DFT results

Q: What does rSCAN give for LaLuAl2O6 (space group P-3m1, #164)?
A: The calculated minimum direct band gap is 4.306 eV.

Task: estimate the DFT (LDA) result for AlBNP (space group P-6m2, #187) (remark: doubtful: the gap is so narrow that the bands may be crossed or inverted).
Answer: calculated minimum direct band gap 0.419 eV